First-principles data

When Si3Ge2Sn (space group I-4m2, #119) is calculated with SevenNet-0 (machine-learned potential), the bulk modulus B is 62 GPa.

When Au2BaSiS3Se (space group C2, #5) (C2 ordering, 50% unlike pairs) is calculated with DFT (LDA) (remark: doubtful: it includes the strain energy of another functional's geometry), the energy relative to the P1 ordering with 50% unlike pairs is -1.384 meV atom⁻¹.